According to WC, the (110) surface of Ti2CuAl (Pmmm) (9.2 Å film) has a density of states within about 0.2 eV of the Fermi energy of 1.132 states/eV per atom.

At the DFT-PBE level, rhombohedral Sb (R-3m) shows a density of states within about 0.4 eV of the Fermi energy of 0.234 states/eV per atom.

According to GLLB-SC, W2MoS3Se3 (Cm) (remark: doubtful) has a CBM effective mass of 0.57 m0.

According to HSE06@PBE, a (0001) film of Al2O3 (aluminium oxide) (ca. 9 Å thick) has a calculated E_gap of 6.53 eV.

At the DFT-PBEsol level, monoclinic GaInSc2Y4N8 (Cm, no. 8) shows a CBM effective mass of 0.31 m0.

At the PET-OMat-S (machine-learned potential) level, monoclinic MoNb3Ta4C6 (Pm, no. 6) shows a bulk modulus K of 264 GPa.

At the r2SCAN+D3(BJ) level, a sheet of alpha-arsenic(III) telluride (C2/m, no. 12) (layer number N = 1) shows an ionization potential (IP) of 4.82 eV.

At the MACE-MPA-0 (machine-learned potential) level, monoclinic CoRuGeSi (P21, no. 4) shows a bulk modulus K of 188 GPa.

According to LAK, Nb4As3P (C2) has a calculated E_gap of 0.00 eV.

According to DFT-PBEsol, a (0001) film of Cd2SrP2 (about 15 Å thick, orientation given in the ordered crystal's axes, with lead in place of the outermost cadmium) has an ionization potential (IP) of 3.55 eV.

At the DFT-PBEsol level, monoclinic Hf3Se5Te (Cm, no. 8) (remark: doubtful) shows a density of states within about 0.2 eV of the Fermi energy of 0.090 states/eV per atom.

According to PET-OMat-S (machine-learned potential), Cd_Al in rhombohedral Al2YLaO6 (R32, no. 155) (1 in every 8 substituted) has a substitutional energy of 7.17 eV.

At the SevenNet-l3i5 (machine-learned potential) level, P_O (6-fold site) in tetragonal BaSrTi2O6 (BST50) (I4mm, no. 107) (1 in every 24 substituted) shows a substitutional energy of 6.50 eV.

At the DFT-r2SCAN level, Zr_Th in hexagonal GaRhTh (P-62m, no. 189) (11.1% Zr doping) shows a density of states within about 0.4 eV of the Fermi energy of 0.625 states/eV per atom.

According to DFT-PBE, a neutral In vacancy (site 2 of 2) in In2Ga5As7 (P1) (28-atom cell) (remark: doubtful) has a total magnetization of the cell of 0.169 Bohr magnetons and a maximum local spin moment of 0.014 Bohr magnetons.

According to DFT-PBE, Ta substituting for Hf in HfZr (P-6m2) (5.56% Ta) has a density of states within about 0.4 eV of the Fermi energy of 1.040 states/eV per atom.

At the DFT-PBE level, Al_Ni in bunsenite (nickel monoxide) (1 in every 16 substituted) (remark: not the ground state) shows a unit-cell parameter a of 4.216 Å, a mean distance between the dopant and its 6 nearest neighbours of 1.946 Å and an atomic volume change ΔΩ/Ω0 of 0.260 %.

In the lab, GaN (P63mc) shows an electronic permittivity of 5.35. According to DFT-PBEsol, rock-salt gallium(III) nitride (remark: doubtful) has an ε∞ (isotropic average) of 8.132.

According to DFT-PBEsol, Ta_W (site 1 of 2) in orthorhombic MoW3Si8 (Cmmm, no. 65) (1 in every 9 substituted) (remark: doubtful) has a substitutional energy of -0.08 eV.

At the DFT-HSE06 level, Fe_In in rhombohedral InScN2 (R-3m, no. 166) (1 in every 8 substituted) (remark: doubtful) shows a calculated widest band gap in the vicinity of the Fermi level of 1.738 eV.

At the MS2 level, a sheet of monoclinic SnGeSe4 (C2/m, no. 12) (layer number N = 1) shows an electron affinity χ of 5.51 eV.

According to DFT-PBEsol, HfSnGe2O8 (I-4m2) has a bulk modulus K of 200 GPa.

At the DFT-PBE level, the (10-10) surface of hexagonal CdCu2Li (P63/mmc, no. 194) (film thickness 11.0 Å) shows an E_vac − EF of 4.07 eV.

At the DFT-PBE level, neutral Vac_Si in cubic V6GeSi (Pm-3, no. 200) (32-site supercell) shows a density of states within about 0.4 eV of the Fermi energy of 1.250 states/eV per atom.

At the DFT-PBE level, orthorhombic SnSc2GeSb2Te8 (C222, no. 21) (remark: doubtful: it includes the strain energy of another functional's geometry) shows a ΔH_mix relative to ScGeSbTe4 (I-4m2) and ScSnSbTe4 (I-4m2) of -1.922 meV/atom.

At the SevenNet-0 (machine-learned potential) level, the (0001) surface of trigonal In3Ni2 (P-3m1, no. 164) (film thickness 5.3 Å) shows a surface energy σ of 0.67 J m⁻².

At the PET-OMAD-S (machine-learned potential) level, the (100) surface of tetragonal Hg2Ca3 (P4/mbm, no. 127) (film thickness 4.2 Å) shows a surface energy σ of 0.66 J m⁻².

At the rVV10 level, neutral V_Se (site 3 of 4) in trigonal W3TaSe4Te4 (P3m1, no. 156) (36-site supercell) shows a density of states within about 0.4 eV of the Fermi energy of 0.381 states/eV per atom.

At the BLYP level, a (001) film of Li4NH (about 10 Å thick) shows an electron affinity χ of 0.35 eV.

According to DFT-PBEsol, neutral V_In in trigonal InCu2ScO4 (P-3m1, no. 164) (-1% biaxial strain in the (0001) plane, 32-atom supercell) has an average outward displacement of the defect's nearest neighbors of 0.164 Å and a maximum host-atom displacement Δr_max of 0.293 Å.

According to DFT-PBE, triclinic Sn2ZnMg3Ge2N8 (P1, no. 1) has an average volume per atom of 13.1 Å^3/atom.

According to DFT-PBEsol, neutral V_Sn in cubic niobium stannide (32-site supercell) (remark: doubtful: the average over energy may be far from the value at the Fermi level itself, and can even change the other way) has a density of states within about 0.4 eV of the Fermi energy of 1.177 states/eV per atom.